PBEsol+SOC run on MgGa in R-3m finished: density of states within about 0.2 eV of the Fermi level = 0.361 states/eV per atom, mean Fermi velocity = 11.78 10⁵ m/s
GGA-PBEsol run on Fe4 Ru1 Ta1 in F-43m finished: volume = 12 Å³ per atom
HSE run on Ag1 Hf2 Ti1 in P4/mmm finished: energy of formation = 0.0 eV per atom
GGA-PBEsol run on Cr1 Rb1 S1 Te1 in Cm finished: energy of formation = -0.6 eV per atom
GGA-PBEsol run on As3 Ga4 P1 in P-43m finished: volume = 22 Å³ per atom
HSE06+D3(BJ) run on Sc2CH2 in P-3m1, in the Sc2CF2 lattice finished: computed smallest direct gap = 1.664 eV
r²SCAN run on Sn2 Zr1 in I4/mcm finished: energy of formation = -0.3 eV per atom
r2SCAN+D3(BJ)-ATM run on Al1 Bi1 Cs1 H1 in P3m1 finished: lowest optical phonon at the zone centre (negative if imaginary) = 59.50 cm⁻¹
GGA-PBEsol run on Cu4 Ni1 in I4/m finished: volume = 11 Å³ per atom
HSE run on CsAlSbH in R3m finished: computed band gap = 2.4 eV
GGA-PBEsol run on scandium fluoride in Pm-3m finished: highest zone-centre vibration of the computed cell = 642.8 cm⁻¹
SOGGA run on C1 Sn1 Y1 Zr1 in P6_3mc finished: density of states within about 0.2 eV of the Fermi level = 0.259 states/eV per atom
PBEsol+D3(BJ) run on Te2SeSO8 in Cm, +2% biaxial strain in the (010) plane finished: computed smallest direct gap = 3.118 eV
rMS-RPBEl run on C2 Ge3 Pb1 Si4 in Imm2 finished: computed band gap = 0.0 eV
BLYP run on Ba2 Cl2 Mg1 Te2 in I4/mmm finished: lowest optical phonon at the zone centre (negative if imaginary) = -95.45 cm⁻¹, mean electronic relative permittivity = 4.483, long-wavelength refractive index (mean over directions) = 2.117, birefringence (extraordinary less ordinary index) = -0.261
AM05 run on In2 N5 Sc2 Y1 in R-3m finished: volume = 12 Å³ per atom